First-principles data

Task: estimate the DFT-PBEsol result for substitutional Y on the Ta site (YTa) in wolframite-type gallium orthotantalate in P2/c (1 out of 4).
Answer: substitution energy 3.82 eV

Q: What does rMS-RPBEl give for substitutional Ru on the Ir site (RuIr) (site 2 of 2) in Zr₄MoIr₃ in I4/mmm (1 out of 12) (remark: doubtful: it includes the strain energy of another functional's geometry)?
A: The substitution energy is 0.37 eV.

Task: estimate the DFT-PBEsol result for substitutional I on the Te site (ITe) (site 2 of 4) in BaCu₆SeTe₆ in P2 (1 out of 12).
Answer: substitution energy -0.49 eV

Q: What does r²SCAN+SOC give for substitutional Ag on the Tl site (AgTl) in Li₂Tl in Cmcm (1 out of 12)?
A: The substitution energy is 0.52 eV.

Q: What does DFT (r2SCAN) give for substitutional Pd on the Ir site (PdIr) in NbIr₃ in Pm3̄m (1 out of 24)?
A: The substitution energy is 0.65 eV.

Task: estimate the DFT (r2SCAN) result for substitutional Al on the Ge site (AlGe) (site 5 of 6) in ordered Sn₀.₃₁₂₅Ge₀.₃₇₅Si₀.₃₁₂₅ in P1 (1 out of 12).
Answer: substitution energy 0.02 eV

Q: What does hybrid DFT (HSE06) give for substitutional Sb on the Se site (SbSe) (site 1 of 3) in PdGeSe₃ in C2/m (1 out of 18) (remark: doubtful: it includes the strain energy of another functional's geometry)?
A: The substitution energy is 1.37 eV.

Task: estimate the N12 result for Si substituting for Al in Ta3Al2C in P4132 (1 in 8) (remark: doubtful).
Answer: substitution energy -0.06 eV

Task: estimate the DFT-PBEsol result for substitutional O on the F site (OF) in Sr₅Pb₃F in Fmmm (1 out of 4).
Answer: substitution energy 0.93 eV

Q: What does DFT-PBEsol give for Pb substituting for Ga in Zn2GaNO2 in Cmc21 (1 in 6)?
A: The substitution energy is 3.63 eV.

Task: estimate the DFT (r2SCAN) result for substitutional Nb on the Mo site (NbMo) (site 2 of 2) in Mo₂Ru₃Co₃ in P6̄m2 (1 out of 6).
Answer: substitution energy -0.38 eV

Q: What does DFT (r2SCAN) give for substitutional As on the Sn site (AsSn) in SnGe₅ in Cm (1 out of 6) (remark: doubtful)?
A: The substitution energy is 0.35 eV.